DFT results

When SrPbNb2O8 (strontium lead niobium oxide) [C2/m] is calculated with HSE06 (remark: without LO-TO splitting), the highest zone-center phonon is 927 cm-1.
When ordered Hf1.5Zr0.5Sn [P-4m2] ((001) plane strained biaxially by -1.5%) is calculated with r²SCAN, the density of states within about 0.2 eV of the Fermi level is 0.634 states/eV per atom, the energy relative to the unstrained cell is 4.981 meV/atom and the mean in-plane stress, positive in tension is -2.392 GPa.
We ran RPA@r²SCAN on α-CTa2 [P-3m1] and found that its formation energy is -0.70 eV/atom. In experiments on it, the formation enthalpy is -213.4 kJ/mol, or -0.7372 eV/atom (hexagonal, 298 K).
We ran GGA-PBEsol on Au3Ag2In [P-6m2] (remark: without LO-TO splitting) and found that its highest zone-center phonon is 165 cm-1.
When BaZn3Si [I4mm] is calculated with GGA-PBEsol, the computed band gap is 0.00 eV.
When the Zn-Cu compound Zn5Cu4 [I4/mmm] (lattice fixed to that of Au5Cu4) is calculated with GGA-PBEsol (remark: without LO-TO splitting), the highest zone-center phonon is 144 cm-1.
We ran GGA-PBEsol on ordered AlP0.4As0.6 [C2] (remark: doubtful) and found that its electron effective mass is 0.31 m_e.
We ran HSE06 on B2 MnNi (uniaxial [111] strain of +1.5%) and found that its lowest optical phonon at the zone centre (negative if imaginary) is 240.4 cm⁻¹.
When the Sr-Hg-In compound SrHg2In2 [I4/mmm] is calculated with r²SCAN+rVV10, the volume is 26.6 Å³/atom.
When LuScB2O6 [R-3] (+1% uniaxial strain along [0001], other dimensions held) is calculated with WC, the computed smallest direct gap is 4.375 eV.
We ran HISS on the Sr-Ni-Au-Cd compound SrNiAuCd [R3m] (remark: without LO-TO splitting) and found that its highest zone-center phonon is 181 cm-1.
When CrB-type ScSi is calculated with HSEsol (remark: without LO-TO splitting), the highest zone-center phonon is 411 cm-1.
We ran r²SCAN on Ag2HgZrS2TeSe [P1] and found that its lowest optical phonon at the zone centre (negative if imaginary) is 18.78 cm⁻¹.
We ran r²SCAN on Al4As3BSb2 [R3m] and found that its formation energy is -0.16 eV/atom.
We ran HSE06 on the W-Cu-Ni compound W2CuNi [P4/mmm] and found that its volume is 13.4 Å³/atom.
When Ti5Te (titanium telluride) [Cmmm] (under an applied pressure of 16 GPa) is calculated with PET-OMAD-S (machine-learned potential), the lowest optical phonon at the zone centre (negative if imaginary) is 101.8 cm⁻¹.
When Zn5NiO6 [C2/m] (+4.5% shear strain between [100] and [010]) is calculated with r²SCAN+rVV10, the largest spin moment on one atom is 1.656 μB, the energy relative to the unstrained cell is 4.974 meV/atom and the shear stress is 3.719 GPa.
We ran GGA-PBEsol on Ba2AuCu [P4/mmm] and found that its elastic constant C33 is 52.73 GPa, its elastic constant C44 is 14.22 GPa, its Drude plasma energy (mean over directions) is 5.179 eV, its Drude plasma energy (in the basal plane) is 5.238 eV, its Drude plasma energy (along c) is 5.058 eV and its resistivity times mean free path, ρλ (mean over directions) is 11.23 10⁻¹⁶ Ω m².
We ran rVV10 on ordered YOBr0.5I0.5 [P4mm] (remark: doubtful) and found that its hole mass (harmonic mean over directions) is 0.730 m_e.
We ran r²SCAN on LaYTl2Te3S [Pm] and found that its mean distance from S to its 6 nearest neighbours is 3.294 Å and its mean distance from Te to its 6 nearest neighbours is 3.298 Å.
We ran r²SCAN on Mg2PbSb4Si [I-4] ((001) plane strained biaxially by +1.6%) and found that its computed band gap is 0.32 eV.
When Hg2S5SeZn4 [R3m] ((0001) plane strained biaxially by +1%) is calculated with HSE06 (remark: without LO-TO splitting), the highest zone-center phonon is 331 cm-1.
When LaLuO3 (lanthanum lutetium oxide) [P3m1] is calculated with HSE06@PBE, the computed smallest direct gap is 6.297 eV. In the lab, LaLuO3 (perovskite, Pnma) shows an optical gap of 5.6 eV.
We ran MACE-MPA-0 (machine-learned potential) on the Nb-Ga compound Nb5Ga [P2/m] (uniaxial [100] strain of +0.75%) and found that its volume is 17.7 Å³/atom.